Computed values

RPBE ΔSCF on r²SCAN+rVV10 geometries run on bare Rh(111), surface Rh atom (bonded to 9 Rh, and to In of the adsorbate; level with the adsorbate-free surface's top heavy atom; one of 3 alike) beside the adsorbed product of the step InMe3 → InMe2* + Me*, coverage 1.01 per nm² (remark: its lab check passed, but had no case like this; the product may have lower forms) finished: E_B(Rh 3d5/2) (E_F = 0, calibrated to one experimental line) = 306.79 eV, Rh 3d5/2 CLS relative to the substrate component = -0.43 eV